Simulation summary

formula, symmetry, case, method, result, experiment
C3H5AuFN, P21/m, -, PBEsol+D3, calculated E_g (direct) 3.747 eV, -
tetragonal Al2S3, I4_1md, cell parameters taken from Al2Se3, DFT-HSE06, calculated E_g (direct) 4.073 eV; Voigt–Reuss–Hill shear modulus 20.21 GPa; Young's modulus (Voigt–Reuss–Hill average) 46.22 GPa; elastic constant C11 64.99 GPa; elastic constant C12 0.67 GPa; elastic constant C13 4.79 GPa, "unstrained Al2S3 (α, P61): band gap 4.1 eV (300 K)"
orthorhombic As2Ca2Ge, Cmc2_1, -, DFT-HSE06, calculated E_g (direct) 0.913 eV, -
orthorhombic Na2O4Se, Cmcm, -, HSE06@PBE, calculated E_g (direct) 5.485 eV, -
trigonal Al6SSe5, P3m1, +1.5% (0001) biaxial strain, HSE06+D3, "calculated E_g (direct) 2.784 eV; hole effective mass (harmonic mean over directions) 0.564 m₀; strain energy E_s 3.957 meV per atom; average in-plane normal stress (+ tensile, − compressive) 1.752 GPa", -
monoclinic PtS4Zr, P2/m, -, GW (G₀W₀@PBE), calculated E_g (direct) 1.654 eV, -
Na2SeS, P63mc, +0.8% biaxial strain in the (10-10) plane, DFT (LDA), calculated E_g (direct) 0.588 eV, -
rhombohedral B2HfO6Pb, R-3, -, HSEsol, calculated E_g (direct) 5.648 eV; hole effective mass (harmonic mean over directions) 1.462 m₀, -
tetragonal AlBNa2Se4, I-4, -, DFT-HSE06, calculated E_g (direct) 3.701 eV; hole effective mass (harmonic mean over directions) 0.503 m₀, -
tetragonal B2MgO4, I4/m, -, PBEsol+D3(BJ), calculated E_g (direct) 4.814 eV, -
rhombohedral GeIn4O14Si3, R-3m, -, evGW@r²SCAN, calculated E_g (direct) 4.521 eV; median optical transition energy 13.11 eV, -
α-CF4, C2/c, "+1.5% biaxial strain in the (001) plane, other dimensions held", GW (G₀W₀@r²SCAN), calculated E_g (direct) 14.64 eV, -